Computed values

## missing oxygen atom in amorphous Ga-Zn oxide with an Ga-to-Zn atomic ratio of 5:1, 174-atom supercell, sample 4
r²SCAN + transition-state theory results
remark: a learned potential made the glass; not checked against measurements
log10 of the defect's diffusivity in cm²/s (at 100 °C, Fermi level at the conduction band minimum, with trapping at charge 0): -31.9
log10 of the defect's diffusivity in cm²/s (at 200 °C, Fermi level at the conduction band minimum, with trapping at charge 0): -25.1
log10 of the defect's diffusivity in cm²/s (at 300 °C, Fermi level at the conduction band minimum, with trapping at charge 0): -20.7
log10 of the defect's diffusivity in cm²/s (at 400 °C, Fermi level at the conduction band minimum, with trapping at charge 0): -17.6